First-principles data

1. a-GaZnO (Ga:Zn = 2:1), O atom (bonded to 3 Ga; 1.98 Å from the defect) at interstitial H (charge -1; as a hydroxyl; nearest metals Zn at 2.3 Å, Ga at 2.4 Å, Zn at 2.9 Å, Ga at 2.9 Å and Ga at 3.1 Å): r²SCAN (remark: not checked against measurements; a learned potential made the glass; metals trap two of the electrons; includes a lasting rearrangement of the glass; without the cell's charged background, about 0.2 eV higher per unit of positive charge; with the core hole its sign may differ) initial-state oxygen 1s core-electron binding energy minus its mean value in the film without defects 0.72 eV, initial-state O 1s core-level binding energy shift relative to the same atom in the defect-free structure 0.06 eV
2. Ni2Al3 (space group P-3m1), In migration by the vacancy mechanism, on Al's site, paired with a vacancy of Al: r²SCAN (remark: not checked against measurements; an upper bound; activation energies built on it missed their lab check) migration energy in the (001) plane 1.14 eV, upper bound on the migration barrier for three-dimensional diffusion 1.57 eV, E_saddle,max (solute hops) − E_min (solute–vacancy pair) 0.57 eV
3. ZrSiO₄ (space group I4₁/amd, #141), N replacing O paired with an O-site vacancy (N_O–V_O), in its lowest form at each charge: r²SCAN (remark: the spin is unsure; the pair may not be bound; not checked against measurements) trace of the relaxation volume tensor for q = -3, EF at the VBM 6.3 Å³, Ω_rel for q = -3 with EF at the conduction-band minimum -7.0 Å³, strain derivative of the defect formation energy, dE_f/dε, for biaxial tension in the (001) plane, q = -3, EF at the VBM -14 meV/%, strain derivative of the defect formation energy for uniaxial stress along [100] (tensile strain positive), charge state -3, EF at the VBM, minimum over defect orientations -19 meV/%, upper limit over orientations of the formation energy vs. tensile strain slope, uniaxial stress along [100], charge -3, Fermi energy at the valence band edge 5 meV/%
4. amorphous 5:1:6 indium-gallium-zinc oxide, Zn atom (bonded to 4 O; to 5 O without the defect; 2.59 Å from the defect) at an O vacancy with one H 2.6 Å away (charge -1; as H on metal; the missing O was bonded to 2 In and 2 Zn; the metals nearest to the vacant site are In at 1.6 Å, In at 1.9 Å, Zn at 2.6 Å, Zn at 2.7 Å and Zn at 2.9 Å): r²SCAN (remark: such values missed their lab check; a learned potential made the glass; it may ionize in a larger cell; metals trap two of the electrons, and in HSE06 such forms are almost never as stable as charge +1) C_Q (e²qQ/h) of ⁶⁷Zn 31.4 MHz, EFG asymmetry parameter η 0.31
5. interstitial Rh in amorphous Ge₂As₃Se₅, charge -1, Fermi level at mid-gap, mean over cells' lowest sites: r²SCAN (remark: not checked against measurements; a learned potential made the glass; the guest binds to a flaw of the glass in some cells; the glass settled further in some cells) formation energy in the Rh-rich limit (bulk Rh reference) -0.19 eV, dissolution energy with respect to a free Rh atom -5.60 eV
6. 4H-SiC, Mg replacing Si paired with interstitial F (Mg_Si–Fᵢ), 4H polytype, charge -1, on the Si site with 4 C at 1.88 to 1.89 Å, atom: Mg with 1 F at 1.77 Å, 4 C at 2.02 to 2.32 Å and 3 Si at 2.57 to 2.59 Å, part of the defect: HSE06 ΔSCF on r²SCAN geometries (remark: such values missed their lab check, which had only other elements; the frozen core may make Mg's shifts 10 to 20% too large) Mg 2p binding energy minus that of magnesium substituting for silicon in charge state -2 0.94 eV
7. reaction cyclo[CH(SiCl)CHCHCHCH]* → (Cp)* + SiCl* on Si/Ti-terminated Ti₅Si₃(0001): harmonic transition-state theory on rev-vdW-DF2 (remark: this method missed its lab check on barriers; the program warned about an electronic state; only an estimate, as no saddle converged) log10 of the forward rate coefficient in s⁻¹ at 200 °C 13.0, log10 of the forward rate coefficient in s⁻¹ at 300 °C 13.1, log10 of the forward rate coefficient in s⁻¹ at 400 °C 13.1, log10 of the reverse rate constant in s⁻¹ at 300 °C, per site at unit coverages 4.1
8. α-cristobalite SiO₂(101) surface with 2.4 trimethylsiloxy and 2.4 OH groups per nm², band of the Si-O stretch of O bonded to Hf and Si (mixed with the Hf-O stretch of O bonded to Hf and Si; one mode per cell) at the reacting site after the step O-H* + HfCl4 → O-HfCl3* + HCl, 1.6 nm² cell: PBEsol (remark: not checked against measurements; one of several forms of this termination; the product may have lower forms; rough, from few k-points) IR intensity per cell summed over both in-plane directions 2.3 km/mol
9. the aqueous cleavage of the Si-N bond of Si(CH2SiH3)(OH)2-NHSiH3 (a cluster model of SiCN) by F⁻ with NH4⁺, 3 further explicit waters, etchant at 1 mol/L, its parts already together, associative path: ωB97M-V/C-PCM//B3LYP-D4 (remark: this method missed its lab check) ΔG(separated reactants → reactant complex) at 25 °C 19.9 kJ/mol, free energy of the Si–F bond-forming transition state TS1 relative to the isolated reactants at 25 °C 46.6 kJ/mol, free energy of intermediate 1 (adduct) at 25 °C with respect to the separated reactants 35.4 kJ/mol, Gibbs free energy of the second transition state (H transfer) relative to the separated reactants at 25 °C 55.6 kJ/mol, G(INT2, adduct) − G(separated reactants) at 25 °C 25.2 kJ/mol, Int3 adduct free energy vs. free reactants (25 °C) 43.5 kJ/mol
10. beta-Ga₂O₃, Rh replacing Ga (Rh_Ga), on the Ga site with 6 O neighbours at a mean 2.00 Å, net spin 2 μB at charge +2 and 1 μB at charge +1: HISS (remark: this method missed its lab check) transition level ε(2+/+) measured from the VBM 0.50 eV, transition level ε(2+/+) measured down from the CBM 4.89 eV
11. monoclinic ZrO₂ (space group P2₁/c, #14), Ca replacing Zr paired with Si replacing Zr (Ca_Zr–Si_Zr), charge -2, C1 symmetry, local vibrational mode: the 3rd highest of 3: r²SCAN (remark: its lab check passed, but had no case like this; may lie within the host's longitudinal optical band) Δω_harm (²⁸Si→³⁰Si at defect Si) -7.5 cm⁻¹
12. gaseous BaCl2, name: barium dichloride: binary-encounter-Bethe (BEB) theory on G0W0 levels//ωB97X-D3(BJ) (remark: not checked against measurements; too low, as an outer core shell is left out) electron energy at the peak of the ionisation cross section 56 eV